Computed values

Crystal & Symmetry & Case & Theory & Remark & Result \\
\hline
Be1 Hg1 Te4 Zn2 & P-4m2, #115 & - & DFT-r2SCAN & - & lowest optical phonon at the zone centre (negative if imaginary) 23.25 cm⁻¹ \\
O4 Pt1 Zn2 & Cmmm, #65 & - & DFT-r2SCAN & - & volume 11.4 Å³/atom \\
Al3 Co2 Mg1 & P4/mmm, #123 & - & DFT-PBEsol & - & bulk modulus 110 GPa \\
TeSe2 & C2 & - & r²SCAN+D3(BJ) & - & formation energy -0.01 eV/atom \\
Ga1 In2 Lu1 N4 & P3m1, #156 & - & DFT-PBEsol & - & electron effective mass 0.12 m_e \\
As3 Ga2 In3 P2 & C2, #5 & - & DFT-PBEsol & - & bulk modulus 65 GPa \\
As2 Ga1 In3 Sb2 & C2/m, #12 & - & DFT (LDA) & - & volume 23.5 Å³/atom \\
PdNiSn & P4/nmm & - & DFT-PBEsol & - & resistivity times mean free path, ρλ (along c) 29.51 10⁻¹⁶ Ω m² \\
Ca1 F6 Mn1 & R-3m, #166 & - & RS-DDH & - & magnetic moment 0.38 μB/atom \\
Pd1 Se4 Sn1 & C2/m, #12 & - & DFT (LDA) & - & volume 22.0 Å³/atom \\
MgPb3SnS5 & R3m & -2.4% uniaxial strain along [0001] & PBE0-1/3 & - & calculated smallest direct gap 1.539 eV; energy relative to the unstrained cell 3.024 meV/atom; uniaxial stress, positive in tension -1.628 GPa \\
Cd1 O6 Se1 Ti1 & P312, #149 & - & DFT-PBEsol & - & formation energy -1.61 eV/atom \\
Hg1 S1 Sb4 Sc4 & R3m, #160 & - & WC & - & electron effective mass 0.38 m_e \\
Ag1 Sc1 Se3 Sr1 & Cmcm, #63 & - & SevenNet-0 (machine-learned potential) & - & bulk modulus 46 GPa \\
Zr2PdSi2 & Immm & - & DFT-PBEsol & without LO-TO splitting & highest zone-center phonon 444 cm-1 \\
CdHfN2 & R-3m & -0.8% biaxial strain in the (0001) plane & DFT-r2SCAN & - & lowest optical phonon at the zone centre (negative if imaginary) 67.39 cm⁻¹; mean electronic relative permittivity 8.434; long-wavelength refractive index (mean over directions) 2.904 \\
1T-ZrSe2 & P-3m1 & - & r²SCAN+D3(BJ) & - & energy relative to the R-3m structure -10.01 meV/atom \\
Be1 Cd2 Mg1 Te4 & P-42m, #111 & +1.6% (001) biaxial strain, out-of-plane dimension fixed & DFT-r2SCAN & without LO-TO splitting & highest zone-center phonon 367 cm-1 \\
lanthanum lutetium oxide & P-6m2, #187 & - & PET-OMat-S+D3(BJ) (machine-learned potential) & without LO-TO splitting & highest zone-center phonon 619 cm-1 \\
bismuth-I & - & +1.6% (11-20) biaxial strain, out-of-plane dimension fixed & DFT-HSE06 & - & lowest optical phonon at the zone centre (negative if imaginary) 91.56 cm⁻¹ \\
Cr2 La2 O3 Se2 & I4/mmm, #139 & using the La2Cr2O3S2 cell parameters & DFT-r2SCAN & - & density of states within about 0.2 eV of the Fermi level 0.238 states/eV per atom; spin polarisation near the Fermi level 97.84 %; largest spin moment on one atom 3.262 μB \\
AuAlS2 & P63/mmc & - & DFT-r2SCAN & - & density 6.167 g/cm³; mean distance to the nearest neighbour 2.327 Å; lattice constant a 3.541 Å; lattice constant c 14.29 Å; mean distance from the Au site to its 2 nearest neighbours 2.301 Å \\
Br1 Cl3 I8 & P1, #1 & - & rVV10 & - & calculated band gap 1.16 eV \\
Au1 Co2 Si2 & P4/mbm, #127 & - & SCAN+rVV10 & - & density of states within about 0.2 eV of the Fermi level 0.315 states/eV per atom \\